F2KN3P2 [P321] by DFT-HSE06 => theoretical least direct gap 6.32 eV
α-zirconium nitride iodide by rev-vdW-DF2 => formation energy -1.51 eV per atom
Hg5O [R-3m] by r2SCAN+rVV10 => volume 21.7 Å³ per atom
O3-NaO2Rh [R-3m], temperature: 300, grain: 20 by Boltzmann equation in r2SCAN => mean lattice thermal conductivity at 300 K by the Boltzmann equation in r2SCAN 41.13 W/(m K), lattice thermal conductivity in r2SCAN at 300 K in grains of 20 nm 11.4 W/(m K)
BeAs [P21/m], temperature: 300 by DFT-r2SCAN => share of the heat-carrying phonons' scattering that is by four-phonon collisions at 300 K by the Boltzmann equation in r2SCAN 14 %, free path beyond which half of the heat is carried at 300 K by the Boltzmann equation in r2SCAN 45.4 nm
LiGeSbTe3 [Cc], gap: own, wavelength: 589, thickness: 500 by r2SCAN+rVV10 with independent particles and r2SCAN+rVV10's gap => spread of the onset of absorption between polarisations 0.39 eV, absorption coefficient at 589 nm 74.04 per μm, limiting solar efficiency of a film 500 nm thick 15.9 %, electronic permittivity by independent particles 30.32
AlSnSr [P3m1] by DFT-r2SCAN => volume 29.3 Å³ per atom
BaNb2Te4 [Pmm2] by r2SCAN+rVV10 with independent particles and G0W0's gap => electronic permittivity by independent particles 14.44, spread of the onset of absorption between polarisations 0.17 eV